First-principles data

Task: estimate the DFT (r2SCAN) result for Mo1 W5 (Cmmm, no. 65).
Answer: lattice parameter a 3.170 Å, lattice parameter b 13.43 Å, unit-cell parameter c 4.471 Å, crystallographic density Dx 17.71 g/cm³, average distance from each atom to its closest neighbor 2.741 Å and mean separation ⟨d⟩ between tungsten and its 8 closest neighbors 2.742 Å

Task: estimate the DFT-PBEsol result for Li1 Sc1 Se4 Zn2 (I-42m, no. 121).
Answer: Hill shear modulus 13.79 GPa, E_VRH 37.73 GPa, c11 58.11 GPa, c12 42.36 GPa and c13 40.77 GPa

Task: estimate the DFT-PBEsol result for zinc-blende GaAs.
Answer: compression modulus 70 GPa
When it is measured, the bulk modulus is 75.2 GPa (300 K).

Q: What does DFT-PBEsol give for LaAsO3 (R3m)?
A: The atomic volume is 19.9 A^3/atom.

Task: estimate the r2SCAN50+SOC result for La2 O5 Pd2 (P42/m, no. 84).
Answer: calculated Eg 6.59 eV

Task: estimate the PBEsol+DMFT result for O6 Pt2 Ti1 (P-31m, no. 162) (in the HfPt2O6 lattice).
Answer: largest persistent d-electron local moment in the paramagnet 0.028 μ_B and max. d-shell μ_inst 1.137 μ_B

Task: estimate the SevenNet-l3i5 (machine-learned potential) result for ordered Sn0.4375Ge0.375Si0.1875 (Pm, no. 6).
Answer: Debye temperature from elastic wave velocities 213.8 K

Q: What does rev-vdW-DF2 give for In1 Te1 (R3m, no. 160) (-4.5% (0001) biaxial strain, out-of-plane dimension fixed)?
A: The strain energy is 34.49 meV per atom and the half-trace of the in-plane stress tensor (compression negative) is -3.645 GPa.